Within DFT-PBEsol, B1 ZrN is found to have a crystallographic density Dx of 7.399 g/cm3, an average distance from each atom to its closest neighbor of 2.277 Å, a unit cell dimension a of 4.554 Å and a mean distance d_avg of the 6 nearest atoms from the Zr site of 2.277 Å. Experiment gives it a density of 7.3 g/cm³ (cubic, 293 K) and a = 4.577 Å (fcc).
Within DFT-r2SCAN, TaNbP2 (P3m1) is found to have a crystallographic density Dx of 7.065 g/cm3, an average distance from each atom to its closest neighbor of 2.407 Å, a unit cell dimension a of 3.475 Å, a length of lattice vector c of 15.09 Å and a mean distance d_avg of the 4 nearest atoms from the P site of 2.422 Å.
trigonal Hg₂CdTe₃ (P3̄m1) was studied in DFT-r2SCAN, where its crystallographic density Dx equals 8.782 g/cm3, its average distance from each atom to its closest neighbor equals 3.030 Å, its unit cell dimension a equals 4.309 Å, its length of lattice vector c equals 10.54 Å and its mean distance d_avg of the 6 nearest atoms from the Cd site equals 3.025 Å.
Within DFT-r2SCAN, monoclinic Pt₃Cu₄Sn (C2/m) is found to have a crystallographic density Dx of 14.09 g/cm3, an average distance from each atom to its closest neighbor of 2.639 Å, a unit cell dimension a of 8.501 Å, a b-axis length of 3.886 Å, a length of lattice vector c of 7.644 Å and a lattice parameter β (conventional cell) of 116.5 deg.
rhombohedral PtAg₃Ga₄ (R3) was studied in DFT-r2SCAN, where its crystallographic density Dx equals 10.07 g/cm3, its average distance from each atom to its closest neighbor equals 2.650 Å, its unit cell dimension a equals 7.199 Å, its length of lattice vector c equals 8.787 Å and its mean distance d_avg of the 13 nearest atoms from the Ag site equals 2.914 Å.
orthorhombic TiV₂W (Immm) was studied in DFT-r2SCAN, where its crystallographic density Dx equals 9.356 g/cm3, its average distance from each atom to its closest neighbor equals 2.604 Å, its unit cell dimension a equals 3.097 Å, its b-axis length equals 4.429 Å, its length of lattice vector c equals 8.632 Å and its mean distance d_avg of the 8 nearest atoms from the W site equals 2.637 Å.
Within r2SCAN+D3(BJ), orthorhombic C₃H₂₀N₄S₁₀ (Fmm2) is found to have a crystallographic density Dx of 1.435 g/cm3, an average distance from each atom to its closest neighbor of 1.281 Å, a unit cell dimension a of 8.030 Å, a b-axis length of 19.55 Å, a length of lattice vector c of 12.76 Å and an average S-site bond length (first coordination sphere) of 1.586 Å.
Within DFT-PBEsol, orthorhombic Ta₃C₂ (Cmcm) is found to have a crystallographic density Dx of 15.36 g/cm3, an average distance from each atom to its closest neighbor of 2.165 Å, a unit cell dimension a of 3.099 Å, a b-axis length of 10.13 Å, a length of lattice vector c of 7.811 Å and a mean distance d_avg of the 4 nearest atoms from the Ta site of 2.247 Å.